Zr-Ti-Co compound Zr2Ti2Co [C2/m]; r²SCAN; imaginary part of the interband dielectric function at 3 eV: 18; imaginary part of the interband dielectric function at 5 eV: 8.8
Nb14WPd [Cmmm]; r²SCAN; imaginary part of the interband dielectric function at 3 eV: 19; imaginary part of the interband dielectric function at 5 eV: 17
BaNiRhSn2 [I-4m2]; r²SCAN; imaginary part of the interband dielectric function at 0.5 eV: 32; imaginary part of the interband dielectric function at 0.75 eV: 21; imaginary part of the interband dielectric function at 1 eV: 14; imaginary part of the interband dielectric function at 1.25 eV: 19; imaginary part of the interband dielectric function at 1.5 eV: 11; imaginary part of the interband dielectric function at 2 eV: 13
ordered Sr0.5Ca0.5AuBi [P-3m1]; r2SCAN+rVV10; imaginary part of the interband dielectric function at 3 eV: 12; imaginary part of the interband dielectric function at 5 eV: 6.3